Calculated properties

compound  space group  case  method  remark  substitution energy [eV]
BeAg2GeSe4  No. 82  P atom occupying a Se lattice site, 1 in 16  r2SCAN+D3(BJ)  doubtful: a missing or small moment may come from starting with too little spin, or none  1.4
Co2Al5  P63/mmc  Sn substituting for Al (next to 10 Al and 3 Co), 1 in 20  HSE06  -  1.2
α-NiMoO4  No. 12  Cr atom occupying a Ni lattice site (site 2 of 2), 1 in 4  LDA  doubtful: it includes the strain energy of another functional's geometry  -2.6
Chevrel-phase Mo6BiSe8  -  Br atom occupying a Se lattice site (4-fold site), 1 in 16  HSE06  doubtful: it includes the strain energy of another functional's geometry  -0.1
Pt5GaBi  No. 123  Ag atom occupying a Bi lattice site, 1 in 4  r2SCAN  -  0.9
YbAu4  No. 12  In atom occupying an Au lattice site, 1 in 24  PBEsol  -  -0.1
TaSn2S2Se4  No. 156  N atom occupying a S lattice site (next to 3 Ta), 1 in 8  rev-vdW-DF2  -  0.6
ScHfN2  No. 123  vanadium atom occupying a Hf lattice site, 1 in 8  r2SCAN  doubtful  1.4
chalcopyrite ZnGeP2  -  Nb atom occupying a Ge lattice site, 1 in 8  AM05  doubtful: it includes the strain energy of another functional's geometry  1.0
Ba5Ga2Al3Sn  No. 187  Tl atom occupying a Ga lattice site, 1 in 6  PBEsol  -  0.2
Sc5SiS5  C2/m  Y substituting for Sc (site 1 of 3), 1 in 20  PBEsol  -  -0.1
Sc5ZrRu6  C2/m  Y substituting for Sc (site 3 of 3), 1 in 10  MACE-MPA-0 (machine-learned potential)  -  0.7
In2Te3  P1  Al substituting for In (4-fold site), 1 in 14  r2SCAN+D3(BJ)  -  -0.2
α-GeTe  R3m  In substituting for Ge, 1 in 27  AM05  doubtful: it includes the strain energy of another functional's geometry  -0.2
K2LaYO4  P2/m  Sr substituting for K (site 2 of 2), 1 in 8  LDA  doubtful: it includes the strain energy of another functional's geometry  -0.4
stannite Cu2HgSnS4  -  Pt atom occupying a Sn lattice site, 1 in 5  PET-OMat-S (machine-learned potential)  -  1.6
Ca2RhAl3  R-3m  Sr substituting for Ca, 1 in 8  r2SCAN  -  0.6
ScInGaN3  No. 12  Sn atom occupying a Ga lattice site (site 1 of 2), 1 in 4  HSE06  doubtful: it includes the strain energy of another functional's geometry  2.3
PtTe2  P-3m1  In substituting for Pt, 1 in 9  PBEsol  doubtful: it relaxed to a cell whose proportions differ from the given one's by over 8%  1.1
CaAg2  Imma  Zr substituting for Ca, 1 in 8  LDA  doubtful: it includes the strain energy of another functional's geometry  1.5
CaCu5-type YbNi5  -  Co atom occupying a Ni lattice site (8-fold site), 1 in 30  SOGGA  doubtful: it includes the strain energy of another functional's geometry  0.3
BaBOF3  No. 14  S atom occupying a F lattice site (site 1 of 3), 1 in 24  r2SCAN+rVV10  doubtful: the cell isn't fully relaxed  6.1
MoP2  No. 36  Ce atom occupying a Mo lattice site, 1 in 12  PBEsol  -  2.0
TaPd  No. 129  As atom occupying a Pd lattice site, 1 in 16  PBEsol  -  0.6